We ran r2SCAN on NiGa on In2AsP(110) and found that its energy per unit interface area is 0.920 J/m2.